Au3GeSb (No. 2), (010) surface plane, 18.7 Å slab by vdW-DF2 (remark: doubtful) => average DOS within approximately ±0.2 eV of the Fermi level 0.384 states/eV per atom
KNa2P (No. 59), neutral He interstitial, 32-atom cell, chemical potentials of the pure elements by r2SCAN+rVV10 (remark: doubtful: it includes the strain energy of another functional's geometry) => energy of formation 0.27 eV
In2Al4N3P3 (No. 1) by DFT (PBEsol) => average DOS within approximately ±0.4 eV of the Fermi level 0.130 states/eV per atom
Zn2HgS3 (No. 36) by DFT (PBEsol) (remark: doubtful) => mean electronic dielectric constant ε_∞ 7.127, direction-averaged n(0) 2.670